Computed values

[r²SCAN] GeSi (P-3m1, trigonal), at a temperature of 600 K: frequency below which heat is carried (50%) = 69 cm-1, frequency below which heat is carried (90%) = 181 cm-1
[r2SCAN+rVV10] ScInTe3 (Cmc21, orthorhombic), at a temperature of 300 K: lattice thermal conductivity (a) = 4.1 W/(m K), lattice thermal conductivity (b) = 0.64 W/(m K), lattice thermal conductivity (c) = 2.9 W/(m K)
[HSE06+SOC] tetragonal scheelite bismuth vanadate, hole carriers: highest power factor over relaxation time (300 K) = 31 ×10¹⁰ W/(m K² s), highest power factor over relaxation time (600 K) = 57 ×10¹⁰ W/(m K² s), highest power factor over relaxation time (900 K) = 67 ×10¹⁰ W/(m K² s)
[HSE06+SOC] Ag6CrSiO8 (I41/amd), holes: Seebeck coefficient at 900 K (doping 1e+18 per cm³) = -110 μV/K, Seebeck coefficient at 900 K (doping 1e+19 per cm³) = 388 μV/K, Seebeck coefficient at 900 K (doping 1e+20 per cm³) = 267 μV/K, Seebeck coefficient at 900 K (doping 1e+21 per cm³) = 82 μV/K
[r²SCAN] Lu3AlO6 (R-3, rhombohedral), at a temperature of 600 K: lattice thermal conductivity = 5.2 W/(m K), isotopically pure lattice thermal conductivity = 5.2 W/(m K), lattice thermal conductivity in 100 nm grains = 3.5 W/(m K), lattice thermal diffusivity = 1.7 mm²/s, isochoric heat capacity = 3.12 MJ/(m³ K), heat capacity weighted anharmonic linewidth percent of frequency = 3.4
[r2SCAN+U] MnGaTeO6 (C2/c, monoclinic), at a temperature of 300 K: lattice thermal conductivity within one 100 nm grain (a) = 7.0 W/(m K), lattice thermal conductivity within one 100 nm grain (b) = 5.4 W/(m K), lattice thermal conductivity within one 100 nm grain (c) = 4.3 W/(m K)
[r2SCAN+rVV10] InAlSb2 (I-42d), at 600 K: cubic forces at classical thermal displacements percent of harmonic = 25, four phonon percent of heat carrying phonons scattering = 25, tunnelling percent of conductivity = 2
[r2SCAN+SOC] YSbF8 (P21/m, monoclinic), negative charge carriers (e⁻): Seebeck coefficient at 900 K (doping 1e+18 per cm³) = -630 μV/K, Seebeck coefficient at 900 K (doping 1e+19 per cm³) = -432 μV/K, Seebeck coefficient at 900 K (doping 1e+20 per cm³) = -240 μV/K, Seebeck coefficient at 900 K (doping 1e+21 per cm³) = -80 μV/K
[r²SCAN] LaPd2In (P63/mmc, hexagonal): plasma energy = 4.8 eV, root mean square Fermi speed = 0.62 ×10⁶ m/s, states of both spins at Fermi level = 0.50 per eV per atom, electron phonon coupling lambda = 0.39, transport electron phonon coupling = 0.40, phonon energy below which half of the transport coupling lies = 9.7 meV
[r²SCAN] LaSc3S6 (P21/m, monoclinic), at a temperature of 300 K: lattice thermal conductivity within one 100 nm grain (a) = 1.5 W/(m K), lattice thermal conductivity within one 100 nm grain (b) = 3.4 W/(m K), lattice thermal conductivity within one 100 nm grain (c) = 2.0 W/(m K)
[r²SCAN] SnB2O3F2 (P31m): electronic permittivity = 3.26, ionic permittivity = 7.56, refractive index = 1.80, birefringence = 0.033, reflectance below the gap = 0.082, electronic polarisability = 8.63 Å³ per formula unit
[r²SCAN] ZnRh2Se4 (Fd-3m, cubic), at a temperature of 600 K: cubic forces at classical thermal displacements percent of harmonic = 22, four phonon percent of heat carrying phonons scattering = 9, tunnelling percent of conductivity = 4
[r2SCAN+rVV10] Ba2MgAsP (Cmc21, orthorhombic): rms displacement at 298 K (Ba, a) = 0.101 Å, rms displacement at 298 K (Ba, b) = 0.110 Å, rms displacement at 298 K (Ba, c) = 0.107 Å, rms displacement at 298 K (Mg, a) = 0.098 Å, rms displacement at 298 K (Mg, b) = 0.110 Å, rms displacement at 298 K (Mg, c) = 0.117 Å
[r²SCAN] MgIn2SnO6 (R3, rhombohedral) (remark: signs depend on the cell's orientation): ions' part of the Pockels coefficient (r13) = -1.35 pm/V, ions' part of the Pockels coefficient (r33) = -1.14 pm/V, ions' part of the Pockels coefficient (r11) = -0.26 pm/V, ions' part of the Pockels coefficient (r22) = -0.17 pm/V, ions' part of the Pockels coefficient (r51) = -0.08 pm/V, ions' part of the Pockels coefficient (r41) = -0.01 pm/V
[r²SCAN] Sr4CaO5 (I4/m), at 300 K: frequency below which heat is carried in 100 nm grains (50%) = 80 cm-1, frequency below which heat is carried in 100 nm grains (90%) = 197 cm-1
[r²SCAN] Tb2Ni2Al (Immm, orthorhombic): phonon-limited resistivity at 300 K = 30.0 μΩ cm
[r2SCAN+U] Mn2(HPO3)F2 (Pnma): vibrational free energy (50 K) = 91 meV/atom, vibrational free energy (100 K) = 89 meV/atom, vibrational free energy (200 K) = 80 meV/atom, vibrational free energy (298 K) = 63 meV/atom, vibrational free energy (600 K) = -20 meV/atom, vibrational free energy (1000 K) = -183 meV/atom
[r2SCAN+rVV10] MnNb2S6 (C2/m, monoclinic), at a temperature of 300 K: frequency below which heat is carried in 100 nm grains (50%) = 84 cm-1, frequency below which heat is carried in 100 nm grains (90%) = 202 cm-1
[r²SCAN] MoPt2-type WPt2: resistivity rise at 300 K = 0.35 % per K, resistivity at 77 K = 2.9 μΩ cm, resistivity of 8nm wire along best of three axes at 300 K = 13 μΩ cm, current weighted mean free path at 300 K = 6.5 nm, Drude lifetime at 300 K = 8.2 fs, electronic thermal conductivity by Wiedemann Franz at 300 K = 45 W/(m K)
[r2SCAN+rVV10] HgCdTe2 (Pbcn, orthorhombic) (remark: without LO-TO splitting): highest zone-center phonon frequency = 194 cm-1
[r2SCAN+U] MnO(SO4) (Pnma): vibrational free energy (50 K) = 94 meV/atom, vibrational free energy (100 K) = 93 meV/atom, vibrational free energy (200 K) = 87 meV/atom, vibrational free energy (298 K) = 75 meV/atom, vibrational free energy (600 K) = 6 meV/atom, vibrational free energy (1000 K) = -136 meV/atom
[HSE06+SOC] zinc-blende cadmium oxide: undoped carriers of each sign (600 K) = 3.5e+15 per cm³, undoped carriers of each sign (900 K) = 1.6e+17 per cm³
[r²SCAN] MnFe7 (I4/mmm, tetragonal): highest phonon frequency = 295 cm-1, mean phonon frequency = 201 cm-1, Debye temperature of the mean phonon frequency = 386 K, widest phonon gap = 0 cm-1, zero point energy = 37.4 meV/atom, isochoric specific heat at 298 K = 0.412 J/(g K)
[r²SCAN] FeAs4 (C2/m, monoclinic): electronic permittivity = 21.1, ionic permittivity = 4.47, refractive index = 4.59, birefringence = 0.374, reflectance below the gap = 0.412, electronic polarisability = 18.8 Å³ per formula unit